The initial uptake of dicarbonyl(cyclopentadienyl)(ethyl)ruthenium with no inhibitor on bare W(110) versus amorphous SiO2 with 4.1 OH per nm² (precursor at 10 Pa) was studied in transition-state theory on optB88-vdW//r2SCAN+rVV10 (no better than guessing on published processes) (remark: r2SCAN+rVV10 missed its lab check on sticking probabilities; first steps on ideal surfaces, not a film's selectivity; one patch of a glass that a learned potential made; the slab has a lower form; this approach missed its lab check on selectivity; uptake on SiO2 is rough; uptake on W(110) may be too high), where its log10 uptake rate on W(110) minus log10 uptake rate on SiO2 at 150 °C equals 3.1, its log10 uptake rate on W(110) minus log10 uptake rate on SiO2 at 250 °C equals 3.5 and its log10 uptake rate on W(110) minus log10 uptake rate on SiO2 at 350 °C equals 3.8.
Within r2SCAN + T-matrix and Boltzmann transport, Ti on B's site in BN (space group F-43m) (charge +1, no free-carrier scattering, 1e20 defects/cm³) (remark: this method missed its lab check on dopants that give free carriers) is found to have an avg. phonon-defect scattering rate (ΔM only, f = 3 THz) of 0.22 ns⁻¹, an avg. phonon-defect scattering rate (ΔM only, f = 4 THz) of 0.82 ns⁻¹, an avg. phonon-defect scattering rate (ΔM only, f = 6 THz) of 6.7 ns⁻¹, an avg. phonon-defect scattering rate (ΔM only, f = 8 THz) of 50 ns⁻¹, an avg. phonon-defect scattering rate (ΔM only, f = 12 THz) of 200 ns⁻¹ and an avg. phonon-defect scattering rate (ΔM only, f = 16 THz) of 73 ns⁻¹.
the gas-phase electron-impact dissociative ionization MoF(NH2) + e⁻ → NH2⁺ + MoF + 2e⁻ was studied in B2GP-PLYP-D3(BJ)//ωB97X-D3(BJ) (remark: not checked against measurements), where its thermodynamic energy threshold E_thr at 0 K equals 14.63 eV.
ethyl thiol on an unpassivated nickel (111) surface (not dissociated, surface concentration 1.20E14 cm-2) was studied in r2SCAN+rVV10 (remark: at best metastable, as a reacted form is lower in r2SCAN+rVV10), where its shortest bond length between an S atom of the adsorbate and an Ni atom of the surface equals 2.14 angstrom, its largest change in sulfur-carbon bond length on adsorption equals 0.019 angstrom and its largest change in sulfur-hydrogen bond length on adsorption equals 0.017 angstrom.